Simulation summary

Crystal & Symmetry & System & Theory & Remark & Result \\
\hline
Cu & Fm-3m & step running along the [010] direction on the (100) facet, no reconstruction, monolayer-high, from the (301) vicinal surface with 5.3 Å wide terraces & r²SCAN+rVV10 on rescaled PBEsol geometries & this method missed its lab check & step formation energy per period 335 meV; step formation energy per length 93.8 meV/Å \\
TiN & Fm-3m & close-packed A-type step (square microfacet) on the N-terminated (111) surface, unreconstructed monolayer-high step on vicinal (223) with 12.0 Å wide terraces, second most favorable edge termination in PBEsol at the midpoint of the chemical potential range, 3-fold Ti as its least coordinated atom, N-deficient by 1.3 atoms per step repeat compared with bulk plus terraces & RPBE on rescaled PBEsol geometries & the same calculation in r2SCAN+rVV10 missed its lab check; a single point with large forces left, so relaxing it would change the energy; the unreconstructed terrace may be unstable against steps & step formation energy per period (chemical potentials midway between the pure elements' limits) -702 meV; step formation energy per length (chemical potentials midway between the pure elements' limits) -232.0 meV/Å; step formation energy per period (Ti-rich, at pure Ti's chemical potential) -2748 meV; step formation energy per period (N-rich, at pure N's chemical potential) 1344 meV \\
Ru & P63/mmc & step along [-12-10] on the (10-10) surface, unreconstructed, terrace ending in a close pair of planes, one layer high, from the vicinal (20-21) surface with terraces 8.5 Å wide, lowest-energy edge termination in PBEsol, whose least coordinated atom is Ru with 8 neighbours & PBEsol & the same calculation in r2SCAN+rVV10 missed its lab check & step formation energy per period 275 meV; step formation energy per length 102.4 meV/Å \\
NiAl & Pm-3m & step along [011] on the Al-ended (100) surface, unreconstructed, one layer high, from the vicinal (6 -1 1) surface with terraces 12.2 Å wide, second lowest-energy edge termination in PBEsol at midway chemical potentials, whose least coordinated atom is Al with 6 neighbours, stoichiometric & RPBE on rescaled PBEsol geometries & the same calculation in r2SCAN+rVV10 missed its lab check & step formation energy per period 322 meV; step formation energy per length 78.2 meV/Å \\
Rh & Fm-3m & B-steps, running along a close-packed direction with triangular microfacets, on the (111) surface, no reconstruction, monolayer-high, from the (331) vicinal surface with 5.4 Å wide terraces & LDA on rescaled PBEsol geometries & the same calculation in r2SCAN+rVV10 missed its lab check & step formation energy per period 569 meV; step formation energy per length 214.2 meV/Å \\
Ir & Fm-3m & step running along the [010] direction on the (100) facet, no reconstruction, monolayer-high, from the (301) vicinal surface with 5.8 Å wide terraces & r²SCAN+rVV10 on rescaled PBEsol geometries & this method missed its lab check & step formation energy per period 534 meV; step formation energy per length 138.8 meV/Å \\
Pb & Fm-3m & step along [011] on the (100) surface, unreconstructed, one layer high, from the vicinal (9 -1 1) surface with terraces 15.7 Å wide & LDA on rescaled PBEsol geometries & the same calculation in r2SCAN+rVV10 missed its lab check; not converged with the slab's thickness or the k-mesh & step formation energy per period 70 meV; step formation energy per length 20.2 meV/Å \\
NiSi2 & - & A step (close-packed, with a square microfacet) on the (111) surface, fluorite structure, unreconstructed, terrace ending in a whole Si-Ni-Si layer, one layer high, from the vicinal (113) surface with terraces 5.5 Å wide, lowest-energy edge termination in PBEsol at midway chemical potentials, whose least coordinated atom is Si with 5 neighbours, stoichiometric & LDA on rescaled PBEsol geometries & the same calculation in r2SCAN+rVV10 missed its lab check & step formation energy per period 699 meV; step formation energy per length 184.2 meV/Å \\
Mo & Im-3m & step running along the [1-11] direction on the (110) facet, no reconstruction, monolayer-high, from the (3 2 -1) vicinal surface with 6.4 Å wide terraces & RPBE on rescaled PBEsol geometries & the same calculation in r2SCAN+rVV10 missed its lab check & step formation energy per period 384 meV; step formation energy per length 139.6 meV/Å \\
CoSi2 & - & {100}-microfaceted close-packed step (A step) on the (111) surface, fluorite structure, unreconstructed, terraces terminated by a complete Si-Co-Si trilayer, single-layer step, from vicinal (112) with terrace width 8.7 Å, third most stable edge termination in PBEsol at mid-range chemical potentials, lowest-coordinated atom 4-fold Co, Si deficit of 1 per period relative to bulk plus terraces & PBEsol & the same calculation in r2SCAN+rVV10 missed its lab check & step formation energy per period (chemical potentials midway between the pure elements' limits) 1537 meV; step formation energy per length (chemical potentials midway between the pure elements' limits) 409.0 meV/Å; step formation energy per period (Co-rich, at pure Co's chemical potential) 1099 meV; step formation energy per period (Si-rich, at pure Si's chemical potential) 1974 meV \\
MoSi2 & - & step running along the [1-11] direction on the (110) facet, C11b structure, unreconstructed, one layer high, from the vicinal (4 3 -1) surface with terraces 13.7 Å wide, lowest-energy edge termination in PBEsol at midway chemical potentials, whose least coordinated atom is Si with 5 neighbours, stoichiometric & r²SCAN+rVV10 on rescaled PBEsol geometries & this method missed its lab check & step formation energy per period 504 meV; step formation energy per length 111.6 meV/Å \\
RuAl & Pm-3m & step along [1-11] on the (110) surface, unreconstructed, one layer high, from the vicinal (6 5 -1) surface with terraces 13.4 Å wide & RPBE on rescaled PBEsol geometries & the same calculation in r2SCAN+rVV10 missed its lab check & step formation energy per period 724 meV; step formation energy per length 138.5 meV/Å \\
Ta & Im-3m & step running along the [1-10] direction on the (110) facet, no reconstruction, monolayer-high, from the (3 3 -2) vicinal surface with 4.9 Å wide terraces & LDA on rescaled PBEsol geometries & the same calculation in r2SCAN+rVV10 missed its lab check & step formation energy per period 928 meV; step formation energy per length 201.3 meV/Å \\
W & Im-3m & step running along the [1-10] direction on the (110) facet, no reconstruction, monolayer-high, from the (5 5 -2) vicinal surface with 7.9 Å wide terraces & RPBE on rescaled PBEsol geometries & the same calculation in r2SCAN+rVV10 missed its lab check & step formation energy per period 917 meV; step formation energy per length 202.8 meV/Å \\
Ti & P63/mmc & open step along [1-100] on the (0001) surface, unreconstructed, one layer high, from the vicinal (11-24) surface with terraces 2.9 Å wide, mean of two alternating steps & r²SCAN+rVV10 on rescaled PBEsol geometries & this method missed its lab check; run without spin, though a magnetic state lies lower & step formation energy per period 681 meV; step formation energy per length 134.3 meV/Å \\